Computed values

Ta4ReWMnCr (space group #6), m/n superlattice, m = 2, n = 2 by r²SCAN → average distance between Mn and its 8 nearest neighbours 2.687 Å, average distance between Cr and its 8 nearest neighbours 2.699 Å
Ti4MnCr (space group #65), m/n superlattice, m = 1, n = 1 by r²SCAN → average distance between Mn and its 8 nearest neighbours 2.569 Å